Calculated properties

* AgCd2GaSe4 (space group Cm, monoclinic): r²SCAN+D3(BJ) (remark: doubtful: the gap is so narrow that the bands may be crossed or inverted) calculated bandgap 0.10 eV [lab value: AgCd2GaSe4 (phase not stated): band gap = 1.7 eV (293 K, approximate value)]